First-principles data

HfTeSe (C2/m) | r2SCAN+rVV10 | mean phonon frequency: 124 cm-1 | Debye temperature of the mean phonon frequency: 237 K | widest phonon gap: 0 cm-1 | zero point energy: 23.0 meV/atom | isochoric specific heat at 298 K: 0.188 J/(g K)
Ag₂Cr₂RhS₆ (C2/m, #12) | r2SCAN | mean phonon frequency: 222 cm-1 | Debye temperature of the mean phonon frequency: 425 K | widest phonon gap: 7 cm-1 | zero point energy: 41.2 meV/atom | isochoric specific heat at 298 K: 0.398 J/(g K)
LaGeBO5 (P31) | r2SCAN | mean phonon frequency (La): 130 cm-1 | mean phonon frequency (Ge): 306 cm-1 | mean phonon frequency (B): 818 cm-1 | mean phonon frequency (O): 491 cm-1
Ca2AsI (R-3m) | r2SCAN+rVV10 | mean phonon frequency (Ca): 168 cm-1 | mean phonon frequency (As): 143 cm-1 | mean phonon frequency (I): 67 cm-1
HgNa₄P₂ (R3̄m, #166) | r2SCAN+rVV10 | mean phonon frequency (Na): 150 cm-1 | mean phonon frequency (Hg): 69 cm-1 | mean phonon frequency (P): 218 cm-1
AsF₅Sr (Pbcm, #57) | r2SCAN | mean phonon frequency (Sr): 131 cm-1 | mean phonon frequency (As): 222 cm-1 | mean phonon frequency (F): 268 cm-1
NV₈ (P4₂/mnm, #136) | r2SCAN | mean phonon frequency (V): 234 cm-1 | mean phonon frequency (N): 577 cm-1
Fe2Se3 (C2/m) | r2SCAN | mean phonon frequency (Fe): 136 cm-1 | mean phonon frequency (Se): 134 cm-1
Co₄O₈Sr (C2/m, #12) | r2SCAN+U | mean phonon frequency (Sr): 118 cm-1 | mean phonon frequency (Co): 356 cm-1 | mean phonon frequency (O): 505 cm-1
Cu₂SnTe₃ (Imm2, #44) | r2SCAN+rVV10 | mean phonon frequency: 120 cm-1 | Debye temperature of the mean phonon frequency: 230 K | widest phonon gap: 0 cm-1 | zero point energy: 22.3 meV/atom | isochoric specific heat at 298 K: 0.230 J/(g K)
ZnH2C4O4 (C2/c) | r2SCAN | mean phonon frequency (Zn): 180 cm-1 | mean phonon frequency (H): 1660 cm-1 | mean phonon frequency (C): 899 cm-1 | mean phonon frequency (O): 514 cm-1
As₂Eu₃S₈ (R3̄c, #167) | r2SCAN+rVV10 | mean phonon frequency: 183 cm-1 | Debye temperature of the mean phonon frequency: 352 K | widest phonon gap: 44 cm-1 | zero point energy: 34.1 meV/atom | isochoric specific heat at 298 K: 0.345 J/(g K)